Computed values

Within RPA@PBEsol, ZnCo<sub>2</sub>Fe (No. 225) (remark: doubtful: it includes the strain energy of another functional's geometry) is found to have a heat of formation of -0.1 eV/atom.
Zn<sub>5</sub>Cu<sub>4</sub> (No. 139) ((001) in-plane biaxial strain of +2%) was studied in r2SCAN meta-GGA (remark: doubtful), where its strain energy equals 2.218 meV per atom.
Within DFT (PBEsol), Ga<sub>4</sub>Zn<sub>3</sub>Sr<sub>2</sub>Si (No. 115) is found to have a calculated VBM–CBM gap of 0.0 eV.
Within rVV10, AlGaTe2 (Cm) (+1.5% biaxial strain in the (001) plane) is found to have a calculated VBM–CBM gap of 0.3 eV.